Simulation summary

[r2SCAN+U] Sr4MnTi3O12 [R-3m]: density = 5.26 g/cc, energy above the convex hull of competing phases = 0 meV atom⁻¹